| Compound | System | Method | Remark | Equilibrium defect charge state across the full band gap of In0.5Ga0.5As [e] |
|---|---|---|---|---|
| a Ga dangling bond (backed by three As) with added OH near the interface of Al2O3 on In0.5Ga0.5As(110) | 0.8 Å into the In0.5Ga0.5As from interface 2, the lower (110) face of In0.5Ga0.5As against Al2O3 | HISS | one site in one model; shallow levels aren't counted; a lower structure may be missing; the passivant also bonds to other atoms; includes a wider rearrangement of the stack | 0.00 |